Simulation summary

Crystal  System  Functional  Remark  Mean formation energy per adsorbate (5.0 per nm², against CH4(g) and H2(g)) [eV]
adlayer of Cp on Sc/Si-terminated ScSi(010) (axes c < a < b)  surface cell area 1.6 nm²  RPBE//rev-vdW-DF2  not checked against measurements; a forced packing, past saturation; lies above a mixture of thinner and denser layers in rev-vdW-DF2  6.77